First-principles data

The etch step (*O)3Si(OH) + HCl(g) → (*O)2SiCl(OH) + *OH (HCl breaking the Si-O back bond) on amorphous SiO2 with 1.4 free OH per nm² (at the Si that starts bonded to O at 1.62, O at 1.64, O at 1.64 and O at 1.66 Å, whose 1.66 Å bond breaks, 1.45 nm² cell) was studied in r²SCAN+rVV10 (remark: one patch of a glass that a learned potential made; one site of one small amorphous model; the surface is metastable, as it has a lower form), where its ΔZPE for reactant adsorption equals 0.06 eV.
Within r²SCAN+rVV10, the etch step (*C)3Si(OH) + HCl(g) → (*C)3SiCl + H2O(g) (HCl replacing OH) on (0001) face of 4H-SiC with every outermost silicon atom terminated by a single OH (periodic slab with a lateral area of 0.98 nm²) (remark: on the hexagonally stacked one of this polytype's two terraces) is found to have a ΔZPE for reactant adsorption of 0.06 eV and a ΔZPE of reaction (isolated reactants to isolated products) of 0.03 eV.
The reaction Si2H6(g) → Si2H5* + H* (dissociative adsorption) at neighbouring atoms of two dimers in one row (bare Si and bare Si) on otherwise H-covered Si(001)-2×1 (2.36 nm² cell) was studied in r²SCAN+rVV10, where its zero-point correction to E_ads before reaction equals 0.02 eV and its zero-point vibrational energy (ZPVE) correction to the reaction energy of the product relative to the separated reactants equals 0.05 eV.
The reaction O-H* + Ti(OiPr)4 → O-Ti(OiPr)3* + iPrOH (first ligand exchange) on hydroxylated monoclinic HfO2(001), with 7.6 bridging OH per nm² (1.06 nm² cell) was studied in r²SCAN+rVV10, where its zero-point correction to E_ads before reaction equals 0.02 eV and its ΔZPE of reaction (separated reactants → separated products) equals 0.01 eV.